{"formula": "K₂SrPb₂Se₄", "sg": "C2/m", "xc": "SevenNet-l3i5 (machine-learned potential)", "bulk modulus [GPa]": 17}
{"formula": "ordered Ca₂AsBr₀.₅I₀.₅", "sg": "R3̄m", "xc": "SevenNet-0 (machine-learned potential)", "bulk modulus [GPa]": 32}